First-principles data

| crystal | symmetry | system | theory | remark | result |
|---|---|---|---|---|---|
| FePtPdNi | Pmmm | - | GGA-PBEsol | - | lattice parameter a 3.623 Å; b 3.785 Å; unit-cell parameter c 3.805 Å |
| ZnSnP2 | P-4m2 | neutral vacant Sn site (Va_Sn), supercell size: 32 atoms | HSEsol | doubtful | M_tot per cell 2 μ_B |